DFT results

Task: estimate the r²SCAN result for an O atom (bonded to 2 Ga and 2 Zn; 2.75 Å from the defect) at interstitial H (charge -1; as H on metal; nearest metals Zn at 1.7 Å, Zn at 1.8 Å, Ga at 3.0 Å, Ga at 3.0 Å and Zn at 3.2 Å) in amorphous form of InGaZnO4 (remark: not checked against measurements; a learned potential made the glass; usually not the lowest form at this charge; without the cell's charged background, about 0.2 eV higher per unit of positive charge; with the core hole its sign may differ).
Answer: initial-state O 1s core-level shift (CLS) from the mean O binding energy in the defect-free film 0.49 eV and initial-state contribution to the O 1s binding energy shift, referenced to the same atom with no defect present -0.12 eV

Task: estimate the PBEsol + non-self-consistent spin-orbit coupling on rescaled r2SCAN geometries result for a freestanding 0.23-nm-thick (110)-oriented thin film of niobium metal (Im-3m) (1 monolayer, 300 K, transport along [1-1-1]) (remark: not checked against measurements).
Answer: ballistic conductance per unit width at E − EF = -0.2 eV 5.85 G₀/nm, ballistic conductance per unit width at E − EF = -0.1 eV 6.42 G₀/nm, ballistic conductance per unit width at E − EF = +0.1 eV 7.73 G₀/nm and ballistic conductance per unit width at E − EF = +0.2 eV 7.85 G₀/nm

Q: What does PBEsol ΔSCF on r2SCAN+rVV10 geometries give for an O atom (in a molecule with no bond to the surface; bonded to H and C; donating an H bond to O) of intact adsorbed acetic acid on amorphous SiO2 surface at a coverage of 4.1 OH per nm² (adsorption density 0.69 nm⁻²) (remark: not checked against measurements; one small patch, and a learned potential made the glass; the surface is metastable, as it has a lower form)?
A: The O 1s BE shift (ref. O bound to H and C in AcOH gas) is -0.52 eV.

Task: estimate the r²SCAN result for N at a substitutional site in diamond cubic silicon (Fd-3m) (remark: this charge state isn't settled; may be far off, from a poor partition).
Answer: QTAIM charge of the N atom with the defect in the +1 charge state -2.08 e

Q: What does one-shot HSE06 on r2SCAN+rVV10 orbitals and geometries give for a free-standing (112) film of 8 cation layers cut from tetragonal (P42/nmc) HfO2 (indexed on a 3.6 × 3.6 × 5.2 Å cell, at -3% biaxial strain, bare) (remark: not checked against measurements; it may have no barrier to the lower form; only metastable)?
A: The surface formation energy (mean of both faces, relative to the equally strained crystal) is 1.55 J/m^2 and the energy with respect to strain-free monoclinic bulk (P21/c) is 632.0 meV per cation.

Q: What does HSE give for the complex formed by interstitial F and a N dopant on a C site in 4H-silicon carbide (P63mc) (4H polytype, charge +1, spin 1/2, on the quasi-cubic site of C, about Cs symmetry, nucleus: F with 2 Si at 1.63 to 2.00 Å, part of the defect, 1.95 Å from the atom with the most spin) (remark: this charge is never the stable one)?
A: The Voronoi spin population of the atom is 0.082 electrons, the site-projected net spin of s character (PAW sphere) is 0.006 electrons and the p-orbital spin population in the atom's PAW sphere is 0.071 electrons.